Calculated properties

Task: estimate the PET-OMat-S (machine-learned potential) result for Na2ZrAs2 (space group P-3m1).
Answer: Voigt–Reuss–Hill shear modulus 21.80 GPa, Young's modulus E in the Hill approximation 52.92 GPa, C11 78.03 GPa, C12 27.81 GPa, C13 21.31 GPa and C33 26.50 GPa

Task: estimate the r2SCAN result for CaCuIn2 (space group Cmcm) (at 0.5 GPa).
Answer: longest In–neighbour distance in the first coordination sphere 3.486 Å and change in cell volume -0.863 %